First-principles data

Within optB88-vdW//rev-vdW-DF2, the transfer of one chlorine atom from AlCl3* to the surface, leaving AlCl2*, on Al/Co-terminated CoAl(110) at an initial coverage of 14.3 Al* per nm² (slab cell with a surface area of 0.91 nm²) (remark: the same calculation in rev-vdW-DF2 missed its lab check on clean surfaces' barriers; the clean surface's value is doubtful) is found to have an ETS(covered) − ETS(clean), both relative to the gas phase of -0.69 eV. Within RPBE//rev-vdW-DF2, the formation of Al(N(CH3)2)F* and N(CH3)2* from Al(N(CH3)2)2F* on the Ni2Al3(10-11) slab terminated by Al atoms is found to have an Ea from the adsorbed reactant of 0.85 eV and an Ea,app (from the gas-phase reactant) of -1.08 eV. Within transition-state theory with Eckart tunneling on ωB97M-V//ωB97X-D3(BJ), the gas-phase protolysis MoHCp2F + HF → MoCp2F2 + H2 (remark: this method missed its lab check on rates) is found to have a base-10 logarithm of the limiting high-pressure rate constant k∞ in cm³ molecule⁻¹ s⁻¹ at 100 °C of -36.7, a base-10 logarithm of the limiting high-pressure rate constant k∞ in cm³ molecule⁻¹ s⁻¹ at 200 °C of -31.6, a base-10 logarithm of the limiting high-pressure rate constant k∞ in cm³ molecule⁻¹ s⁻¹ at 300 °C of -28.2 and a base-10 logarithm of the limiting high-pressure rate constant k∞ in cm³ molecule⁻¹ s⁻¹ at 400 °C of -25.8. Within PBEsol (partly with r2SCAN force constants) + T-matrix and Boltzmann transport, a Mg atom occupying a Ga lattice site (Mg(Ga)) in indium gallium zinc oxide in R3m, rhombohedral (ordered approximant, net defect charge -1 e, 1×10²⁶ defects/m³, e-ph scattering omitted) (remark: the same calculation in r2SCAN missed its lab check on dopants that give free carriers; the defect's scattering is probably a little low; the real, disordered material conducts heat much less well) is found to have an average inverse phonon lifetime due to defects at 1.5 THz of 0.49 ns⁻¹ and an average inverse phonon lifetime due to defects at 3 THz of 7.9 ns⁻¹. Within ωB97M-V//r2SCAN+rVV10 with a CCSD(T) cluster correction, the reaction O-H* + InMe3 → O-InMe2* + CH4 (first ligand exchange) on α-SiO2(10-10) quartz with 7.6 vicinal Si–OH per nm² (in-plane supercell area 1.31 nm²) (remark: r2SCAN+rVV10 missed its lab check on barriers) is found to have an activation energy from the adsorbed state of 0.61 eV, an apparent activation energy (TS relative to the separated reactants) of -0.18 eV, a ΔE‡_rev (adsorbed products) of 2.11 eV and an energetic span of the reaction path, desorption included (largest rise from any state to a later one) of 0.61 eV. Within DFT-r2SCAN, a N atom occupying an O lattice site next to a La atom occupying a Zr lattice site (N(O)–La(Zr)) in monoclinic zirconia (net charge 0, oxygen site of coordination number 4, defect symmetry C1) is found to have a length of the defect's N-O bond of 1.512 Å and a net μ_spin of 0 μ_B. gaseous InCl2(NEt2) (name: dichloro(diethylamido)indium) was studied in G0W0@ωB97X-D3(BJ)//ωB97X-D3(BJ) (remark: not checked against measurements), where its ionization energy of occupied level 20, counted from the highest, degenerate levels grouped equals 25.5 eV, its ionization energy of occupied level 21, counted from the highest, degenerate levels grouped equals 25.8 eV, its ionization energy of occupied level 22, counted from the highest, degenerate levels grouped equals 25.9 eV and its ionization energy of occupied level 23, counted from the highest, degenerate levels grouped equals 28.0 eV. Within DFT-PBEsol, bulk diffusion of C in Ru (remark: the same calculation in r2SCAN missed its lab check) is found to have a relative energy of substitutional C, referenced to the most stable C state there of 2.12 eV and an energy penalty for interstitial occupancy by C relative to its most stable state there of 0.00 eV. Within DFT-r2SCAN, a Hf atom occupying a Si lattice site (Hf(Si)) in silicon carbodiimide nitride in Aea2, orthorhombic is found to have a Bader charge of the Hf atom in charge state 0 of 2.46 e and a Bader charge of the Hf atom in charge state -2 of 2.49 e. Within HSE06 on r2SCAN geometries, a Zn atom (bonded to 4 O at 1.91 to 2.15 Å) in amorphous In-Ga-Zn oxide (In:Ga:Zn = 1:4:1) (defect-free, quenched sample 8) (remark: such values missed their lab check; a learned potential made the glass) is found to have a C_Q (e²qQ/h) of ⁶⁷Zn of 35.0 MHz. the gas-phase reaction CH2CHNCCH2 → CH2CNH + C2H2 was studied in PBE0-D3(BJ), where its abs(ν_imag) at the TS equals 1540 cm^-1, its C-H bond length in the transition state (breaking bond) equals 1.288 Å, its C-N bond length in the transition state (breaking bond) equals 2.234 Å and its length of the forming N-H bond in the transition state equals 1.428 Å. Within harmonic transition-state theory on rev-vdW-DF2, the reaction Al(acac)I* → Al(acac)* + I* on Al/Cu-terminated θ-CuAl2(101) (acac: acetylacetonate) (remark: this method missed its lab check on barriers) is found to have a log10(kf/s⁻¹) at 200 °C of 9.9, a log10(kf/s⁻¹) at 300 °C of 10.8, a log10(kf/s⁻¹) at 400 °C of 11.4 and a 300 °C reverse rate constant per site at unit coverages, log10(k/s⁻¹) of 12.9. Within ωB97M-V//r2SCAN+rVV10, the reaction Sc(N2H4)* + N2H4(g) → Sc(N2H4)2* at a top Sc atom (originally bonded to 5 F) on ScF3(100) at its fivefold site (1.62 nm² cell) (remark: not checked against measurements; a state may be metastable; includes a rearrangement of the surface) is found to have an energy change on ligand uptake of -1.16 eV. An O atom (bonded to 3 Al at 1.75 to 1.94 Å; 3.4 Å from the defect's centre; 5.0 Å into the amorphous Al2O3 from the interface at the C face (000-1) of 4H-SiC) at an O vacancy (charge 0; 5.3 Å into the amorphous Al2O3 from the interface at the C face (000-1) of 4H-SiC) in a stack of Al2O3 film on (0001)-oriented 4H-SiC was studied in DFT-HSE06 (remark: one small model of the interface), where its ground-state O partial charge from intrinsic atomic orbitals equals -0.90 e. Within RPBE, S at the coincidence interface of Ru(0001) with TiN(001) (one solute atom per 1.01 nm², matched at 16:11 surface cells, rotated by 4.3°, TiN strained by 3.1% and -0.2%) (remark: not checked against measurements; an idealized interface, with no sites tried inside the TiN) is found to have a lowest segregation energy, referenced to a substitutional site in bulk Ru (negative values favour segregation) of -2.28 eV. Within harmonic transition-state theory on rev-vdW-DF2, the reaction Si2Cl6* → SiCl2SiCl3* + Cl* on Si-terminated IrSi(011) (axes b < a < c) precovered with 3.8 PF3 per nm² (slab cell with a surface area of 1.57 nm²) (remark: this method missed its lab check on clean surfaces' barriers; the saddle has no imaginary mode on a rigid slab; the saddle is mainly another motion than the bond's breaking; may be too fast, as any rise to the separated fragments isn't counted) is found to have a log10(kf/s⁻¹) at 200 °C of -2.4, a log10(kf/s⁻¹) at 300 °C of 0.2, a log10(kf/s⁻¹) at 400 °C of 2.0 and a log₁₀ of the reaction probability per gas-surface collision at 300 °C, without blocking by the layer of -12.8. An unsupported 2.45-nm-thick nanosheet with (0001) faces, made of ditantalum nitride in P-3m1, trigonal (atomic layers: 15, termination: Ta on N (both faces), unrelaxed first interlayer spacing: 1.26 Å, temperature: 300 K, current direction: [11-20]) was studied in PBEsol + non-self-consistent spin-orbit coupling on rescaled r2SCAN geometries (remark: not checked against measurements), where its conductance per unit width in the ballistic limit equals 16.6 G₀/nm, its ballistic conductance normalised to cross-sectional area equals 0.526 ×10¹⁵ S/m², its Sharvin conductance per unit area relative to the bulk value equals 0.803 and its σ/σ_bulk (same constant τ) equals 0.638. Y on La's site in hexagonal La2O3 in P-3m1 (charge -1, spin 1/2, about Cs symmetry, nucleus: La with 7 O at 2.35 to 2.83 Å, 3.83 Å from the atom with the most spin, mean of 2 alike) was studied in DFT-HSE06 (remark: the defect's images may have set the spin's place), where its Voronoi spin population of the atom equals 0.071 electrons, its atomic p spin population ρp (PAW sphere) equals 0.002 electrons, its Nd↑ − Nd↓ in the atom's PAW sphere equals 0.030 electrons and its f-orbital spin population in the atom's PAW sphere equals 0.009 electrons. an N dangling bond (backed by two Si) with added F near the interface of Si3N4 on Si(001) (4.1 Å into the amorphous Si3N4 from interface 2) was studied in DFT-r2SCAN (remark: one site in one model; the site was built around H, so may be tight; a lower structure may be missing; not checked against measurements), where its binding energy relative to an isolated F atom with the Fermi level at the Si valence band maximum (positive = bound) equals 1.22 eV, its Eb vs. free F atom (EF at Si midgap, positive if bound) equals 0.84 eV and its BE relative to gas-phase atomic F (EC − EF = 0 in Si, positive = favorable binding) equals 0.46 eV. The reaction SiH2(g) + H* → SiH3* (insertion in a surface bond) at a surface N atom on H/GaN(000-1) (3/4 ML H, 1.05 nm² supercell) was studied in transition-state theory on HSE06-D3(BJ)//r2SCAN+rVV10 (remark: not checked against measurements; a structure isn't fully relaxed), where its log10 of the reaction rate per free site in s⁻¹ from the gas at 1 Torr and 1100 °C equals 2.5. a free-standing (001) slab of polar orthorhombic (Pca21) ZrO2 with 6 cation layers (polar axis [001], (1×2) surface cell of 53 Å² with 2 × (OH⁻ adsorbed on the P+ surface, H⁺ on the P− surface) and 1 Ca_Zr + 1 V_O, dopants at the slab center) was studied in r2SCAN+rVV10 (remark: not checked against measurements; includes a rearrangement of a face; sensitive to the arrangement of H; its sign can depend on which middle layer the dopants took), where its E_vac offset change vs. undoped film (P+ face minus P− face) equals -1.27 eV. A Si atom occupying a Hf lattice site next to a Nb atom occupying a Hf lattice site (Si(Hf)–Nb(Hf)) in baddeleyite-type hafnium oxide (charge -2, spin 1/2, about C1 symmetry, nucleus: Nb with 7 O at 2.09 to 2.30 Å, part of the defect and with the most spin) was studied in DD-PBE0 on HSE06 geometries (remark: transition-metal guests' couplings missed their lab check; may be spin-contaminated; much of the isotropic part may be the PAW potential's error; the PAW potential put a test molecule's isotropic part far off; the orbital term is left out, and may be large), where its A_iso(⁹³Nb) equals -500 MHz. Within HISS, an O vacancy holding one H in amorphous In-Sn oxide (In:Sn = 1:1) (mean over sites) (remark: a learned potential made the glass; not checked against measurements; some of its traps are shallow in r2SCAN, and may ionise in a larger cell; leaves out sites that trap nothing; at some sites another trap is over 1 eV lower) is found to have a (1+/1−) thermodynamic transition level below the conduction band edge of -0.57 eV and an E_CBM − ε(+1/-1), with any energy-lowering hop made in each charge state of -0.88 eV. Within rev-vdW-DF2, CH3CH2OH on the (111) surface of platinum is found to have a d(O_ads–Pt_surf), shortest of 2.32 Å, a longest carbon-hydrogen bond length in the adsorbate of 1.11 Å, a C-C bond length of the adsorbed species of 1.51 Å, a C-O bond length of the adsorbed species of 1.46 Å and an O-H bond length of the adsorbed species of 0.98 Å. Within optB88-vdW//rev-vdW-DF2, the surface reaction CH2CHCH(CH2)O(ads) + O(ads) → CH2CCH(CH2)O(ads) + OH(ads) on Rh(100) (remark: the same calculation in rev-vdW-DF2 missed its lab check) is found to have an ETS − EIS, with the reactants adsorbed separately as the initial state of 1.30 eV. Within PBE0-D3(BJ) on r2SCAN+rVV10 geometries, the reaction In-O + NH3 → In-NH2 + H-O of one molecule with one In-O bond in amorphous In2O3 (at one 2.24 Å bond picked as typical, with the attacked In bonded to 6 O, and the leaving O to 4 In at angles of 99°, 100° and 103° to the bond) (remark: not checked against measurements; a learned potential made the glass; other bonds change too; the search is unsure in glasses with a metal; includes a lasting rearrangement of the glass) is found to have an energy of the molecular precursor state relative to the gas-phase molecule plus the empty glass of 2.01 eV. the aqueous oxidation of the Si-Si bond of SiF3-Si(SiH3)2GeH3 (a cluster model of SiGe) by H2O2 (3 further explicit waters, etchant at 1 mol/L, multistep oxidation) was studied in PBE0-D3(BJ)/SMD//B3LYP-D4 (remark: this method missed its lab check; the change with temperature is unreliable), where its per-bond log10 TST rate (rate in s⁻¹) for 1 M etchant at T = 80 °C equals 4.9. The band of the O-H stretch of weakly hydrogen-bonded OH bonded to two Al (the higher in wavenumber of 2 such; 2 modes per cell) at the reacting site after the step Ru(chd)(CO)3 → Ru(chd)(CO)2* + CO (chd = 1,3-cyclohexadiene) on hydroxylated α-Al2O3(0001) with a bridging OH density of 15.3 nm⁻² (1.4 nm² per periodic cell) was studied in r2SCAN+rVV10 (remark: not checked against measurements; the product may have lower forms), where its out-of-plane IR intensity per cell equals 59 km/mol. Within HISS, interstitial O near the interface of HfO2 on Si(001) (0.9 Å into the amorphous HfO2 from interface 2, the lower (001) face of Si against HfO2, bonded to 1 Hf + 1 Si at charge 0, bonded to 1 Hf + 1 Si at charge -2, Fermi level at the VBM of Si, against O2 molecules) (remark: one site in one model; its rebonding leaves an atom further out short of a bond; not checked against measurements) is found to have a defect formation energy E_f for q = -1 of -0.27 eV. An In atom (bonded to 6 O; 3.90 Å from the defect) at an O vacancy (charge 0; the missing O was bonded to 1 In and 2 Ga; nearest metals Ga at 1.5 Å, Ga at 1.6 Å, In at 2.3 Å, Zn at 2.9 Å and Zn at 2.9 Å) in amorphous phase of In-Ga-Zn-O with 1:2:1 cation stoichiometry was studied in LAK on r2SCAN geometries (remark: such values missed their lab check, which had only other elements; a learned potential made the glass), where its quadrupole coupling constant C_Q of ¹¹⁵In equals 123 MHz. Pd atom adsorbed on the surface of a freestanding 1T-ZrSe2 monolayer was studied in dielectric-dependent range-separated hybrid r2SCAN, where its equilibrium charge state at midgap equals 0.00 e and its only stable charge state equals 0.00 e. Within PBE0-D3(BJ)/SMD//B3LYP-D4, Si-H bond oxidation by H2O2 together with NH3 in water, with the Si(SiH3)F2-H cluster representing silicon (3 extra waters included explicitly, relative to the preassociated etchant at 1 M, multistep oxidation path) (remark: this method missed its lab check) is found to have a Gibbs free energy barrier at 25 °C (largest rise from the reactants or any preceding minimum, including off-path minima) of 52.6 kJ mol⁻¹ and a log10 of the pseudo-first-order Eyring rate constant per bond in s⁻¹ at 25 °C and 1 mol/L preassociated etchant of 3.6.